{"formula": "SrZrO3 perovskite with 2 La on Sr sites and 1 strontium vacancy per 8 f.u.", "case": "unstressed, most stable arrangement identified, Pm space group, pseudo-cubic notation with a ≤ b ≤ c", "xc": "DFT-LDA", "remark": "the same calculation in r2SCAN+rVV10 missed its lab check; the cell is polar, so this may be a frozen ferroelectric's response", "soft-mode frequency along a [cm-1]": 233, "soft-mode frequency along b [cm-1]": 87, "soft-mode frequency along c [cm-1]": 231, "soft-mode share of the ionic permittivity along a": 0.10, "soft-mode share of the ionic permittivity along b": 0.11, "soft-mode share of the ionic permittivity along c": 0.10}
{"formula": "RP-phase Ba4Zr3O10", "case": "(001) film strained biaxially by -2%, Cmce (formerly Cmca), ideal RP cell axes, a ≤ b", "xc": "GGA-PBEsol", "remark": "the same calculation in r2SCAN+rVV10 missed its lab check; the Ruddlesden-Popper cell can't hold tilts that may lower it; r2SCAN+rVV10 missed a lab check of how strain shifts anatase's soft mode", "soft-mode frequency along a [cm-1]": 117, "soft-mode frequency along b [cm-1]": 117, "soft-mode frequency along c [cm-1]": 147, "soft-mode share of the ionic permittivity along a": 0.23, "soft-mode share of the ionic permittivity along b": 0.23, "soft-mode share of the ionic permittivity along c": 0.32}
{"formula": "perovskite CaTiO3 with 1 Mg for Ti and 2 Nb for Ti in 8 formula units", "case": "lowest arrangement found, stress-free, space group P1, pseudocubic axes a ≤ b ≤ c", "xc": "r2SCAN+rVV10", "remark": "this method missed its lab check; the cell is polar, so this may be a frozen ferroelectric's response", "soft-mode frequency along a [cm-1]": 71, "soft-mode frequency along b [cm-1]": 72, "soft-mode frequency along c [cm-1]": 72, "soft-mode share of the ionic permittivity along a": 0.14, "soft-mode share of the ionic permittivity along b": 0.42, "soft-mode share of the ionic permittivity along c": 0.20}
{"formula": "rock-salt MgO with 6 Be for Mg in 16 formula units", "case": "lowest arrangement found, stress-free, space group P1, pseudocubic axes a ≤ b ≤ c", "xc": "DFT-LDA", "remark": "the same calculation in r2SCAN+rVV10 missed its lab check; the rock-salt cell is probably only metastable; the rock-salt cell is far from its ideal form", "soft-mode frequency along a [cm-1]": 609, "soft-mode frequency along c [cm-1]": 118, "soft-mode share of the ionic permittivity along a": 0.10, "soft-mode share of the ionic permittivity along c": 0.51}
{"formula": "perovskite BaTiO3:Pb (2 Pb_Ba per 8 f.u.)", "case": "Cm structure, one quasi-random supercell, no external stress, pseudo-cubic axes a, b, c from shortest to longest", "xc": "GGA-PBEsol", "remark": "the same calculation in r2SCAN+rVV10 missed its lab check; the cell is polar, so this may be a frozen ferroelectric's response", "soft-mode frequency along a [cm-1]": 53, "soft-mode frequency along b [cm-1]": 53, "soft-mode frequency along c [cm-1]": 53, "soft-mode share of the ionic permittivity along a": 0.10, "soft-mode share of the ionic permittivity along b": 0.10, "soft-mode share of the ionic permittivity along c": 0.33}
{"formula": "lanthanum- and tungsten-doped TiO2 anatase (2 La and 1 W in place of titanium in 16 formula units)", "case": "relaxed to zero stress, lowest-energy configuration sampled, SG P1, axes as in ideal anatase, a ≤ b", "xc": "GGA-PBEsol", "remark": "the same calculation in r2SCAN+rVV10 missed its lab check; the cell is polar, so this may be a frozen ferroelectric's response", "soft-mode frequency along a [cm-1]": 228, "soft-mode frequency along b [cm-1]": 74, "soft-mode frequency along c [cm-1]": 279, "soft-mode share of the ionic permittivity along a": 0.13, "soft-mode share of the ionic permittivity along b": 0.13, "soft-mode share of the ionic permittivity along c": 0.12}